When BaAsS2 (space group P2_1/c, no. 14) is calculated with r2SCAN+rVV10, the ⟨q_Bader⟩(Ba) is 1.50 e, the ⟨q_Bader⟩(As) is 0.49 e and the ⟨q_Bader⟩(S) is -1.00 e.
When Rh4Zn3Ga (space group I4/mmm, no. 139) is calculated with r2SCAN meta-GGA, the ⟨q_Bader⟩(Rh) is -0.52 e, the ⟨q_Bader⟩(Zn) is 0.48 e and the ⟨q_Bader⟩(Ga) is 0.64 e.
We ran r2SCAN+rVV10 on Ca3Bi2O (space group Cmcm, no. 63) and found that its ⟨q_Bader⟩(Ca) is 1.42 e, its ⟨q_Bader⟩(Bi) is -1.38 e and its ⟨q_Bader⟩(O) is -1.51 e.
When CaRu2O6 (space group Pnma) is calculated with r2SCAN meta-GGA, the ⟨q_Bader⟩(Ca) is 1.64 e, the ⟨q_Bader⟩(Ru) is 2.15 e and the ⟨q_Bader⟩(O) is -0.99 e.
We ran r2SCAN+rVV10 on CsBeUS4 (space group P2_1/m, no. 11) and found that its ⟨q_Bader⟩(Cs) is 0.83 e, its ⟨q_Bader⟩(Be) is 1.66 e, its ⟨q_Bader⟩(U) is 2.20 e and its ⟨q_Bader⟩(S) is -1.17 e.
When Sr3Ni2In3 (space group C2/m, no. 12) is calculated with r2SCAN meta-GGA, the ⟨q_Bader⟩(Sr) is 1.30 e, the ⟨q_Bader⟩(Ni) is -0.74 e and the ⟨q_Bader⟩(In) is -0.81 e.
We ran r2SCAN meta-GGA on Ni2Ga3 (space group P-3m1, no. 164) and found that its ⟨q_Bader⟩(Ni) is -0.47 e and its ⟨q_Bader⟩(Ga) is 0.31 e.
We ran r2SCAN meta-GGA on TaW4Ir5 (space group P4/mmm, no. 123) and found that its ⟨q_Bader⟩(Ta) is 1.21 e, its ⟨q_Bader⟩(W) is 0.92 e and its ⟨q_Bader⟩(Ir) is -0.98 e.